* baddeleyite-type HfO₂, Nb dopant on a Hf site, charge -1, spin 1, about C1 symmetry, nucleus: O with 3 Hf at 2.12 to 2.23 Å and 1 Nb at 2.22 Å, 2.22 Å from the atom with the most spin: r²SCAN on HSE06 geometries (remark: in a test radical the isotropic part was over 25% off the all-electron value) isotropic hyperfine parameter a for ¹⁷O -2.24 MHz, anisotropic part b of the ¹⁷O hyperfine interaction (A∥ = a_iso + 2b) -2.17 MHz
* alpha-quartz SiO2 (P3221), interstitial Pt, charge -1, spin 1/2, about C1 symmetry, nucleus: O with 2 Si at 1.61 to 1.72 Å, 2.84 Å from the atom with the most spin: HSE06 hybrid DFT (remark: this charge is never the stable one) isotropic hyperfine parameter a for ¹⁷O -22.5 MHz, anisotropic part b of the ¹⁷O hyperfine interaction (A∥ = a_iso + 2b) -7.84 MHz, ¹⁷O quadrupole coupling constant -4.25 MHz, η_Q 0.64, net spin within the atom's Voronoi cell 0.047 electrons, local s-channel spin population (PAW-sphere projection) 0.003 electrons